With PET-OMat-S (machine-learned potential), we obtain for Ni substituting for Sn (Ni(Sn)) in stannite-type Cu₂CdSnSe₄ (1 of 4 replaced) a ΔE_sub of 1.2 eV.

Calculations on Te substituting for Se (site 3 of 4) in Nb2WReSe8 (Pmm2) (1 in 16) with PET-OMat-S (machine-learned potential) (remark: doubtful: it includes the strain energy of another functional's geometry) yield a ΔE_sub of 0.5 eV.